Computed values

According to r²SCAN, silicon-site rhodium in beta-Si$_{3}$N$_{4}$ (charge state +1) has a distance between Rh and its nearest N neighbour of 1.82 Å, a bond-stretching force constant k between Rh and its nearest N neighbor of 23.8 eV/Å², a 2nd to 3rd shortest Rh–N interatomic distance of 1.92 Å, a Rh–N stretching force constant for the 2nd to 3rd nearest N atoms of 15.3 eV/Å², a distance between Rh and its 4th closest N neighbour of 1.95 Å and a k$_{stretch}$(Rh–N) for the 4th nearest N of 12.0 eV/Å².